DFT results

SSeZr (space group P3m1), temperature: 300
functional: Boltzmann equation in the hybrid HSE06+D3
remark: relaxed again to a volume 8% smaller than its try's
mean lattice thermal conductivity at 300 K by the Boltzmann equation in HSE06: 10.65 W/(m K)
lattice thermal conductivity in its worst direction at 300 K by the Boltzmann equation in HSE06: 4.32 W/(m K)
ratio of the best direction's lattice thermal conductivity to the worst's at 300 K by the Boltzmann equation in HSE06: 3.19
mean width of the phonons, as a share of their frequency, at 300 K by the Boltzmann equation in HSE06: 1.86 %
share of the lattice thermal conductivity that is tunnelling between modes at 300 K by the Boltzmann equation in HSE06: 0.70 %